Simulation summary

DFT (r2SCAN) run on N vacancy near the interface of a Si3N4 layer on the polar faces of GaN, a-Si3N4/GaN(000-1) N-face, interface 2, 5.3 Å into the a-Si3N4, site bonded to 3 Si, EF = E_VBM(GaN), N2 molecule reference (remark: one site in one model; includes a wider rearrangement of the stack; not checked against measurements) finished: defect formation energy in charge state +2 = 0.80 eV
HISS run on HfZrO4 in Pc, vacancy of Zr, net spin 0 μB at charge 0 and 1 μB at charge -1 (remark: the same atoms are lower as another defect; a lower electronic state was found; one vibration describes it poorly; such values missed their lab check) finished: mean number of phonons emitted (Huang–Rhys factor) on relaxing in charge state 0 from the charge -1 geometry = 34, effective vibrational energy ħΩ of the charge 0 state along the 0/-1 configuration coordinate = 92 meV, effective vibrational energy ħΩ of the charge -1 state along the 0/-1 configuration coordinate = 33 meV
RPBE//rev-vdW-DF2 run on the reaction MoO2(NH3)Br* → MoO2(NH3)* + Br* on Mo/N-terminated β-Mo2N(001) (remark: the barrier may be too low, as DFT didn't follow the whole path) finished: intrinsic activation energy of the surface step, from the adsorbed reactant = 0.36 eV
DFT (r2SCAN) run on calcium difluoride in Fm-3m, fluorite structure, uniaxial tension along [110], all other stress components relaxed (remark: past the first instability in r2SCAN) finished: shortest Ca–F bond length at peak stress among bonds present in the unstrained crystal = 2.25 Å, maximum Ca–F bond length at peak stress (bonds as defined in the unstrained crystal) = 2.74 Å, shortest F–F bond length at peak stress among bonds present in the unstrained crystal = 2.64 Å, max. F-F interatomic distance at max. stress (zero-strain neighbor list) = 2.99 Å
DFT (r2SCAN) run on InGaZnO4 in the amorphous phase, In atom (with a share of the trapped electrons; neighbours O at 2.11, 2.26, 2.26 and 2.30 Å; nearest metal Zn at 2.55 Å; 1.87 Å from the defect) at an O vacancy holding one H (charge -1; as H on metal; the missing O was bonded to 3 In and 1 Zn; nearest metals Zn at 1.6 Å, In at 1.9 Å, In at 2.4 Å, In at 2.4 Å and Ga at 3.5 Å) (remark: a learned potential made the glass; metals trap two of the electrons, and in HSE06 such forms are almost never as stable as charge +1) finished: ns(defect) − ns(no defect) within the same atom's sphere = 0.18
ωB97X-D3(BJ) run on gaseous SiFCl2Br⁺, doublet, cation of: bromodichlorofluorosilane finished: spin population (Hirshfeld) of the fluorine atom = 0.00, lowest integrated spin density on a single Cl atom (Hirshfeld partitioning) = 0.00, highest chlorine atomic spin population (Hirshfeld) = 0.28, spin population (Hirshfeld) of the bromine atom = 0.71
scalar-relativistic LDA run on an isolated pair of neutral O and Zn atoms, lowest electronic state found, head-on collision, by centre-of-mass energy (remark: not checked against measurements) finished: distance of closest approach at 1000 eV = 0.3891 Å, distance of closest approach at 3000 eV = 0.2461 Å
rev-vdW-DF2 run on the reaction SiH2F2* → SiH2F* + F* on Si-terminated NbSi2(10-12) finished: Si–F distance in the transition state, breaking bond = 2.17 Å, magnitude of the imaginary frequency at the transition state in the rigid-slab approximation = 176 cm-1, transition-state net Bader charge of the adsorbate = -1.11 e, change in forward activation energy on including zero-point energy = -0.04 eV